DFT results

* orthorhombic Ir$_{3}$RuO$_{8}$ [Cmmm], In substituting for Ir (In$_\text{Ir}$) (site 1 of 2), 1/6 substitution: PBE density of electronic states g(E) within roughly 0.4 eV on either side of the Fermi level 0.524 states/eV per atom
* HfZr5N6 [P2/m], neutral O interstitial, 24-atom cell: PBEsol density of electronic states g(E) within roughly 0.4 eV on either side of the Fermi level 0.283 states/eV per atom
* TiTaNbC3 [Pm]: r2SCAN density of electronic states g(E) within roughly 0.4 eV on either side of the Fermi level 0.297 states/eV per atom
* Ti2Te2P, sheet: PBEsol density of electronic states g(E) within roughly 0.4 eV on either side of the Fermi level 0.472 states/eV per atom
* Sn$_{3}$HfS$_{4}$Se$_{2}$Te$_{2}$, 2D form: PBEsol density of electronic states g(E) within roughly 0.4 eV on either side of the Fermi level 0.261 states/eV per atom
* monoclinic SnSiGe$_{2}$ [Pm]: PBE density of electronic states g(E) within roughly 0.4 eV on either side of the Fermi level 0.077 states/eV per atom
* B2 MnNi [Pm$\bar{3}$m]: r2SCAN density of electronic states g(E) within roughly 0.4 eV on either side of the Fermi level 0.439 states/eV per atom, spin polarization P close to the Fermi level -28.64 %, largest local spin magnetic moment μ$_{spin}$ 3.830 μB
* cubic Pd [Fm$\bar{3}$m]: WC (remark: doubtful) density of electronic states g(E) within roughly 0.4 eV on either side of the Fermi level 1.683 states/eV per atom
* CuAu-type BiNa: RPBE density of electronic states g(E) within roughly 0.4 eV on either side of the Fermi level 0.392 states/eV per atom
* rhombohedral SnCdSb$_{2}$ [R3m], In substituting for Sn (In$_\text{Sn}$), 1/7 substitution: PBE density of electronic states g(E) within roughly 0.4 eV on either side of the Fermi level 0.251 states/eV per atom
* rhombohedral Ge$_{2}$Si$_{2}$C [R3m], Ga substituting for Si (Ga$_\text{Si}$) (site 1 of 4), 8.33% Ga doping: PBE+D3(BJ) density of electronic states g(E) within roughly 0.4 eV on either side of the Fermi level 0.155 states/eV per atom
* tetragonal Pd$_{2}$SrAs$_{2}$ [I4/mmm], Ag substituting for Pd (Ag$_\text{Pd}$), 25% Ag doping: r2SCAN density of electronic states g(E) within roughly 0.4 eV on either side of the Fermi level 0.340 states/eV per atom
* zeta′-SnAu$_{5}$: r2SCAN (remark: doubtful) density of electronic states g(E) within roughly 0.4 eV on either side of the Fermi level 0.238 states/eV per atom
* trigonal WSiC$_{2}$ [P3m1]: PBE density of electronic states g(E) within roughly 0.4 eV on either side of the Fermi level 0.391 states/eV per atom
* tetragonal PdHf$_{2}$ [I4/mmm]: PBEsol density of electronic states g(E) within roughly 0.4 eV on either side of the Fermi level 0.640 states/eV per atom
* trigonal Sn$_{6}$C$_{5}$Ge [P3m1], Ga substituting for Sn (Ga$_\text{Sn}$) (site 3 of 6), 16.7% Ga doping: optB88-vdW density of electronic states g(E) within roughly 0.4 eV on either side of the Fermi level 0.105 states/eV per atom